crystal & system & functional & remark & result \\
\hline
amorphous HfO$_2$ with 6.7 OH/nm² & reaction O-H* + HfCl4 → O-HfCl3* + HCl at a full inhibitor layer of acetylacetone (enol) (bound by Hacac + OH* → C5H7O2* + H2O; 3.3 per nm²), 1.19 nm² cell, gas at 10 Pa & transition-state theory on r2SCAN+rVV10 & not checked against measurements; from a constrained structure, not a true saddle; one patch of a glass that a learned potential made; the inhibitors move aside, over an unknown barrier; the top may be a constrained point on the way into the layer; with estimated vibrations & log10 of the site-normalised net rate (s⁻¹) at 150 °C, parallel reactions not considered -1.7; log10 of the site-normalised net rate (s⁻¹) at 250 °C, parallel reactions not considered -1.6; log10 of the site-normalised net rate (s⁻¹) at 350 °C, parallel reactions not considered -1.5 \\
low-cristobalite SiO$_2$(101) carrying 4.9 surface-bound Cl per nm² & reaction Cl* + MoOCl4 → MoOCl5* (bound by one of its O in the place of that Cl), 1.63 nm² cell, gas at 10 Pa & transition-state theory on rev-vdW-DF2//r2SCAN+rVV10 & this method missed its lab check on sticking probabilities; the product can fall back, so it assumes a further step that takes 1 s; with estimated vibrations & log10 of the site-normalised net rate (s⁻¹) at 150 °C, parallel reactions not considered -13.4; log10 of the site-normalised net rate (s⁻¹) at 250 °C, parallel reactions not considered -13.1; log10 of the site-normalised net rate (s⁻¹) at 350 °C, parallel reactions not considered -13.1; log10 of the site-normalised net rate (s⁻¹) at 450 °C, parallel reactions not considered -13.2 \\